crystal & symmetry & system & functional & remark & result \\
\hline
SiCl4 & I-43m & at 1.5 GPa & rev-vdW-DF2 & - & hole conductivity effective mass (directional harmonic mean) 1.532 m₀; median of the optical transition energies 9.764 eV \\
MgZn5S6 & C222 & - & r2SCAN & - & hole conductivity effective mass (directional harmonic mean) 0.447 m₀; median of the optical transition energies 6.907 eV \\
SnHfBr6 & C2/m & - & r²SCAN+D3(BJ) & doubtful & hole conductivity effective mass (directional harmonic mean) 0.448 m₀ \\
WO3 & P4/nmm & +6.75% shear strain between [100] and [001] & LDA & doubtful & hole conductivity effective mass (directional harmonic mean) 1.508 m₀ \\
Ga4TeS3 & Pm & - & r²SCAN+D3(BJ) & - & hole conductivity effective mass (directional harmonic mean) 0.437 m₀ \\
C8H8I4 & P21/c & +2% uniaxial strain parallel to [010] & rVV10 & - & hole conductivity effective mass (directional harmonic mean) 1.347 m₀; ΔE vs. the undeformed cell 0.261 meV atom⁻¹; axial stress under uniaxial loading (tensile positive) 0.275 GPa \\
CsAlAsH & P3m1 & - & r2SCAN & doubtful & hole conductivity effective mass (directional harmonic mean) 0.406 m₀ \\
Pb2Hg3Te5 & I-4m2 & - & PBEsol & doubtful: the gap is so narrow that the bands may be inverted & hole conductivity effective mass (directional harmonic mean) 0.369 m₀ \\
Pb7Se3Te4 & R-3m & -0.8% uniaxial strain parallel to [0001] & PBEsol & - & hole conductivity effective mass (directional harmonic mean) 0.103 m₀; ΔE vs. the undeformed cell 0.275 meV atom⁻¹; axial stress under uniaxial loading (tensile positive) -0.335 GPa \\
CdZn5SSe5 & P3m1 & - & PBEsol & - & hole conductivity effective mass (directional harmonic mean) 0.269 m₀ \\
Na2PbHfSe4 & P2/m & - & r2SCAN & - & hole conductivity effective mass (directional harmonic mean) 0.406 m₀ \\
fcc Kr & Fm-3m & - & rSCAN & doubtful & hole conductivity effective mass (directional harmonic mean) 2.050 m₀ \\
selenium monosulfide & P1 & ε_biax = +3% in the (001) plane, all other strains zero & rev-vdW-DF2 & doubtful: it relaxed to a cell whose proportions differ from the given one's by over 8% & hole conductivity effective mass (directional harmonic mean) 0.541 m₀; ΔE vs. the undeformed cell 3.222 meV atom⁻¹; mean biaxial stress (tension positive) 0.733 GPa \\
Na2ThSb2 & P-3m1 & - & HSE06 & doubtful & hole conductivity effective mass (directional harmonic mean) 0.324 m₀ \\
ScSF & Pmmn & - & r²SCAN+D3(BJ) & doubtful & hole conductivity effective mass (directional harmonic mean) 0.615 m₀ \\
CdAl2SiO6 & R3 & - & PBEsol & doubtful & hole conductivity effective mass (directional harmonic mean) 1.817 m₀ \\